Ga1 In1 O4 Zn1 (P2/m, monoclinic), tungsten–zinc defect pair (WIn–ZnGa), Ga and Zn ordered in rows, charge 0, spin 1, on the In site with 6 O at a mean 2.19 Å, about Cs symmetry, nucleus: W with 6 O at 2.02 to 2.14 Å, part of the defect and with the most spin; DFT-HSE06 (remark: transition-metal guests' couplings missed their lab check; sensitive to the k-mesh; rough, as it's sensitive to the k-mesh; the orbital term is left out, and may be large; the isotropic part lacks core polarization; in a test radical the isotropic part was over 25% off the all-electron value); ¹⁸³W anisotropic HFCC (A∥ − A_iso)/2: 16.4 MHz